DFT results

SiOCH model surface of methylated a-SiO2 (2.8 Si-CH3/nm², 1.4 OH/nm²), reaction O-H* + SiMe3(OMe) → O-SiMe3* + MeOH (SiMe3(OMe) = methoxytrimethylsilane), 1.45 nm² cell, gas at 10 Pa by transition-state theory on optB88-vdW//r²SCAN+rVV10 (remark: r2SCAN+rVV10 missed its lab check on sticking probabilities; one patch of a glass that a learned potential made; the slab may have a lower form) -> Arrhenius activation energy referenced to the adsorbed state at 250 °C 1.40 eV, log10 k_fwd (k_fwd in s⁻¹, adsorbed reactant) at 250 °C -1.7, log10 of the reverse rate constant in s⁻¹ at 250 °C -2.0, log10 of the fraction of impinging molecules that react at 250 °C -10.5
bare tungsten(110), reaction MoO2Cl2 → MoO2Cl* + Cl* at a full inhibitor layer of dichlorodimethylsilane (bound by SiMe2Cl2 → SiC2H6* + 2 Cl*; 2.0 per nm²), 1.48 nm² cell, gas at 10 Pa by transition-state theory on optB88-vdW//r²SCAN+rVV10 (remark: not checked against measurements; the inhibitors move aside, over an unknown barrier; with estimated vibrations) -> Arrhenius activation energy referenced to the adsorbed state at 400 °C 0.12 eV, log10 k_fwd (k_fwd in s⁻¹, adsorbed reactant) at 400 °C 12.3, log10 of the reverse rate constant in s⁻¹ at 400 °C 8.0, log10 of the fraction of impinging molecules that react at 400 °C 0.0
amorphous Si3N4 with 4.3 NH2 and 4.3 NH per nm², reaction N-H* + Hf(OiPr)4 → N-Hf(OiPr)3* + iPrOH (Hf(OiPr)4 = tetraisopropoxohafnium) at a full inhibitor layer of acetylacetone (enol) (bound by Hacac + NH2* → C5H7O2* + NH3; 3.4 per nm²), 1.16 nm² cell, gas at 10 Pa by transition-state theory on optB88-vdW//r²SCAN+rVV10 (remark: not checked against measurements; crowded by its periodic images; from a constrained structure, not a true saddle; its edge-sharing tetrahedra may be unusually reactive; one patch of a glass that a learned potential made; the slab has a lower form; with estimated vibrations) -> Arrhenius activation energy referenced to the adsorbed state at 250 °C 5.63 eV, log10 k_fwd (k_fwd in s⁻¹, adsorbed reactant) at 250 °C -41.1
bare Ru(0001), reaction TiCl4 → TiCl4* (between the inhibitors) at a full inhibitor layer of bis(dimethylamino)dimethylsilane (bound by SiMe2(NMe2)2 → SiC6H17N2* + ½ H2; 1.9 per nm²), 1.57 nm² cell, gas at 10 Pa by transition-state theory on optB88-vdW//r²SCAN+rVV10 (remark: not checked against measurements; from a constrained structure, not a true saddle; the adsorbed precursor is ionized, so this holds only at about one per cell; the inhibitors move aside, over an unknown barrier; the top may be a constrained point on the way into the layer; with estimated vibrations) -> Arrhenius activation energy referenced to the adsorbed state at 250 °C 0.41 eV, log10 k_fwd (k_fwd in s⁻¹, adsorbed reactant) at 250 °C 9.1